Calculated properties

PET-OMat-S (machine-learned potential) predicts that a substitutional Mg impurity at the Li site (Mg_{Li}) in NaLiC₂ (sodium lithium carbide) in Imm2 (1 in 8) has a substitution energy E_sub of 0.18 eV.